{"formula": "Mg at a Σ17(530)[001] STGB of bcc Mo", "case": "Mo-site substitution, d = 1.9 Å from the GB plane, GB area per solute 0.87 nm²", "xc": "r2SCAN meta-GGA", "remark": "this method missed its lab check", "E_seg vs. substitutional solute in bulk Mo (E_seg < 0: segregation favored) [eV]": -0.36}